Experiment gives BaO (Fm-3m) a bulk modulus of 68.5 GPa. rock-salt BaO (Fm-3m) was studied in PBE+D3, where its K0 equals 71 GPa.

Cr3MoAs4 (P2/m) was studied in GGA-PBEsol, where its mean atomic volume equals 15.7 Å^3/atom.